DFT results

With DFT (LDA), we obtain for rhombohedral SrCuZnGa (No. 160) (remark: doubtful: it includes the strain energy of another functional's geometry) a formation energy from the elements of -0.25 eV per atom. With mBEEF, we obtain for tetragonal In4GeP2S (No. 121) a formation energy from the elements of -0.29 eV per atom.